Calculated properties

r2SCAN+rVV10 predicts that the radium nitrate(1 1 1) surface (Pa-3, cubic) has an ionization energy of 7.4 eV.
r²SCAN predicts that the (20-1) surface of K2MoO4 (C2/m) has an ionization energy of 5.1 eV.
r2SCAN+rVV10 gives CsPt$_{2}$Ga (I-42d, tetragonal) a volume of 26 Å³ per atom.
r²SCAN gives Mo$_{11}$TcGe$_{12}$Si$_{12}$ (Amm2, orthorhombic) a shear modulus of 165 GPa and a Young's modulus of 387 GPa.
r²SCAN predicts that Sr7Al4O12Te (P4/mmm) has a magnetic moment of 0.0 μB per atom.
r²SCAN gives Ni$_{18}$ZnGa$_{11}$Al$_{6}$ (Pm, monoclinic) a density of 7.99 g/cm³, an energy above competing phases of 22 meV/atom, a cohesive energy of 4.30 eV/atom and a states at Fermi level of 0.41 per eV per atom.
r²SCAN gives Sc$_{2}$HfN (P3m1, trigonal) a density of 6.74 g/cm³, a cohesive energy of 5.89 eV/atom and a states at Fermi level of 0.431 per eV per atom.
r²SCAN predicts that YAgSn2 (P4/mmm) has a density of 7.68 g/cm³, an energy above competing phases of 65 meV/atom, a cohesive energy of 3.81 eV/atom and a states at Fermi level of 0.41 per eV per atom.